First-principles data

[DFT (r2SCAN)] antiperovskite Nd3InN: ρ_calc = 7.34 g/cm^3, decomposition energy (negative if stable) = -111 meV per atom, electronic DOS g(EF) = 0.36 per eV per atom
[DFT (r2SCAN)] BiSn4PTe4 (No. 87): ρ_calc = 6.64 g/cm^3, decomposition energy (negative if stable) = 55 meV per atom, atomization energy per atom = 2.94 eV per atom, electronic DOS g(EF) = 0.07 per eV per atom
[DFT (r2SCAN)] ThCoSb (No. 216): ρ_calc = 9.98 g/cm^3, decomposition energy (negative if stable) = 46 meV per atom, atomization energy per atom = 5.09 eV per atom
[r2SCAN+U+rVV10] Ni6CrO8 (No. 225): ρ_calc = 6.16 g/cm^3, decomposition energy (negative if stable) = 49 meV per atom
[r2SCAN+U] RaCu2O4 (No. 69): ρ_calc = 5.96 g/cm^3, decomposition energy (negative if stable) = -27 meV per atom
[r2SCAN+U] Tl2Ni2O7 (No. 74): ρ_calc = 9.06 g/cm^3, decomposition energy (negative if stable) = 104 meV per atom
[r2SCAN+rVV10] ordered KIn0.75Al0.25P (No. 6): ρ_calc = 3.25 g/cm^3, decomposition energy (negative if stable) = 36 meV per atom, atomization energy per atom = 3.00 eV per atom
[r2SCANh] ordered K0.875Na0.125NbO2F2 (No. 6): ρ_calc = 3.64 g/cm^3
[r2SCAN+rVV10] Y15Bi4Mg5AsSe15 (No. 25): ρ_calc = 5.97 g/cm^3, decomposition energy (negative if stable) = 87 meV per atom, atomization energy per atom = 4.85 eV per atom, electronic DOS g(EF) = 0.29 per eV per atom
[r2SCAN+rVV10] NaVO3 (R3c): ρ_calc = 3.84 g/cm^3, decomposition energy (negative if stable) = 38 meV per atom, atomization energy per atom = 5.40 eV per atom [expt.: NaVO3 (β, metamunirite, Pnma): density = 2.877 g/cm³ (synthetic, specific gravity)]
[r2SCAN+rVV10] PdAu2Si2Se6 (No. 55): ρ_calc = 6.19 g/cm^3, decomposition energy (negative if stable) = 20 meV per atom, atomization energy per atom = 3.79 eV per atom
[DFT (r2SCAN)] SiBCP (No. 156): ρ_calc = 3.03 g/cm^3, decomposition energy (negative if stable) = 136 meV per atom, atomization energy per atom = 5.71 eV per atom
[r2SCAN+rVV10] KNaAuSb (Pmmn): ρ_calc = 5.47 g/cm^3, decomposition energy (negative if stable) = 22 meV per atom, atomization energy per atom = 2.69 eV per atom
[r2SCAN+D4] ZrO(SeO3) (No. 11): ρ_calc = 4.52 g/cm^3, decomposition energy (negative if stable) = 61 meV per atom
[DFT (r2SCAN)] L21 Co2NbSn: ρ_calc = 9.36 g/cm^3, atomization energy per atom = 4.92 eV per atom, electronic DOS g(EF) = 0.348 per eV per atom [expt.: density = 9.43 g/cm³ (AlCu2Mn type, X-ray density)]
[DFT (r2SCAN)] CsLaSiO4 (No. 19): ρ_calc = 5.34 g/cm^3, decomposition energy (negative if stable) = 61 meV per atom, atomization energy per atom = 6.03 eV per atom
[DFT (r2SCAN)] MnCo4In11 (P2/m): ρ_calc = 8.02 g/cm^3, decomposition energy (negative if stable) = 25 meV per atom, atomization energy per atom = 3.04 eV per atom, electronic DOS g(EF) = 0.32 per eV per atom
[DFT (r2SCAN)] Ti3AlN (No. 63): ρ_calc = 4.44 g/cm^3, decomposition energy (negative if stable) = -26 meV per atom, atomization energy per atom = 5.57 eV per atom, electronic DOS g(EF) = 0.55 per eV per atom
[DFT (r2SCAN)] Bi2TeF4 (No. 166): ρ_calc = 8.71 g/cm^3, decomposition energy (negative if stable) = 136 meV per atom, atomization energy per atom = 3.40 eV per atom
[DFT (r2SCAN)] YScTe2Se2 (No. 14): ρ_calc = 5.42 g/cm^3, atomization energy per atom = 4.47 eV per atom
[DFT (r2SCAN)] Al3ReO8 (No. 65): ρ_calc = 5.77 g/cm^3, decomposition energy (negative if stable) = 76 meV per atom, atomization energy per atom = 6.05 eV per atom
[DFT (r2SCAN)] Pd2Si (No. 62): ρ_calc = 9.39 g/cm^3, decomposition energy (negative if stable) = -101 meV per atom, atomization energy per atom = 4.97 eV per atom, electronic DOS g(EF) = 0.19 per eV per atom [expt.: Pd2Si (P-62m): density = 9.59 g/cm³]
[DFT (r2SCAN)] B2 LaP: ρ_calc = 5.80 g/cm^3, decomposition energy (negative if stable) = 417 meV per atom, atomization energy per atom = 5.06 eV per atom, electronic DOS g(EF) = 0.22 per eV per atom [expt.: LaP (Fm-3m): density = 5.22 g/cm³, cohesive energy = 1050 kJ/mol (heats of formation)]
[DFT (r2SCAN)] Pd5CdAs (No. 123): ρ_calc = 10.57 g/cm^3, atomization energy per atom = 3.90 eV per atom, electronic DOS g(EF) = 0.28 per eV per atom